Calculated properties

r²SCAN gives intermetallic Ti5Hg3 [Cmmm] a bulk modulus B0 of 111 GPa.